Calculated properties

- FeNi2 (Fmmm): EAM (force field) volume per atom 10.5 Å3/atom
- MgZn<sub>4</sub>O<sub>5</sub> (Cm), ε<sub>biax</sub> = -1.2% in the (100) plane: PBE (remark: doubtful: the differences between the cells may be largely numerical noise or rounding) electron effective mass 0.19 m_e
- BN (F-43m): RPBE harmonic average of the effective mass of holes over crystal directions 0.521 m_e
- YInN<sub>2</sub> (P4/nmm), in the ScInN<sub>2</sub> lattice: PET-OMAD-S (machine-learned potential) elastic stiffness c44 119.7 GPa, Poisson's ratio from the Hill-averaged bulk and shear moduli 0.279, v<sub>L</sub> (polycrystal) 7.578 km/s, S-wave velocity of the polycrystalline material 4.193 km/s, Debye temperature from elastic wave velocities 609.7 K
- TiWSi<sub>4</sub> (Amm2), ε<sub>biax</sub> = -1.2% in the (001) plane: r2SCAN longest W bond length in the first coordination shell 2.706 Å, strain perpendicular to the (001) plane 1.395 %
- AlBN<sub>2</sub> (P3m1): PBEsol electron effective mass 0.91 m_e
- 4H-zinc(II) sulfide, strained +4.5% in shear between [11-20] and [1-100]: r2SCAN+D4 frequency of the lowest Γ-point optical mode (negative values denote imaginary frequencies) 55.16 cm⁻¹, average ε<sub>∞</sub> 5.424; vs experimental value: unstrained ZnS (cubic, F-43m): electronic permittivity 5.13
- GaAlSb2 (C2/m), +2% biaxial strain in the (001) plane, other dimensions held: PBE (remark: doubtful) strain-induced change in total energy 7.649 meV/atom
- Ti2TaNbN4 (P2/m), at 12 GPa: PBE longest Nb bond length in the first coordination shell 2.186 Å, relative volume change -3.667 %
- InBNSb (P3m1), ε<sub>biax</sub> = +2.4% in the (0001) plane: PET-MAD-S 1.6 (machine-learned potential) volume per atom 18.1 Å3/atom
- Cs<sub>2</sub>Sn<sub>2</sub>Cl<sub>3</sub>Br<sub>3</sub> (Pmm2), ε<sub>biax</sub> = -1.2% in the (001) plane: PBEsol (remark: doubtful: the gap is so narrow that the bands may be inverted) electron effective mass 0.08 m_e
- ZrSi<sub>3</sub>O<sub>8</sub> (R3m), under 0.5 GPa: rigid-ion Morse (force field) volume per atom 20.4 Å3/atom